{"formula": "InGaSe3", "sg": "C2/m", "case": "neutral Se vacancy (4-fold site), 30-atom cell, from the pure elements", "xc": "HSE06+D3(BJ)", "remark": "doubtful: it includes the strain energy of another functional's geometry", "energy of formation [eV]": 2.4}
{"formula": "D0a NbPt3", "xc": "TM", "density of states within about 0.4 eV of the Fermi energy [states/eV per atom]": 0.600}
{"formula": "IrRh3", "sg": "Pm-3m", "case": "(111) slab, 10.9 Å thick", "xc": "HSE12s", "theoretical bandgap energy [eV]": 0.0}
{"formula": "Rh2Sn3", "sg": "P63/mmc", "xc": "DFT-r2SCAN", "cell volume per atom [A^3/atom]": 20}
{"formula": "Pd7InSb2As2", "sg": "C2/m", "xc": "DFT-HSE06", "density of states within about 0.4 eV of the Fermi energy [states/eV per atom]": 0.267}
{"formula": "ordered PbSe0.8Te0.2", "sg": "I4/mmm", "case": "(100) slab, 8.7 Å thick", "xc": "DFT-HSE06", "VBM depth below vacuum [eV]": 4.9}
{"formula": "Ta2W3S5Se5", "sg": "Cm", "xc": "r2SCAN+D3(BJ)", "lattice parameter a [Å]": 12.76, "length of lattice vector b [Å]": 3.297, "unit-cell parameter c [Å]": 14.85}
{"formula": "VPdNi6", "sg": "P4/mmm", "xc": "DFT-r2SCAN", "lattice parameter a [Å]": 5.085, "unit-cell parameter c [Å]": 3.482}